DFT results

gallium mononitride in P6_3mc, undissociated basal screw dislocation, Burgers vector 1/3⟨11-20⟩, line along ⟨11-20⟩, core structure: glide set, reconstructed with a double period, dipole array with cores 16 Å apart
functional: r²SCAN
remark: the same calculation in HSE06 missed its lab check
energy of the highest occupied state above the bulk valence band maximum, for a bulk band gap of 2.37 eV: 0.66 eV
LUMO energy above the bulk valence-band edge, with a bulk bandgap of 2.37 eV: 2.34 eV